First-principles data

## sapphire (Al2O3), complex of Si on the Al site and H at an interstitial site (Si_{Al}–H_{i}), charge -1, C3 symmetry
DFT-r2SCAN results
bond length H-Si (at the defect): 1.403 Å
net spin moment: 1 μB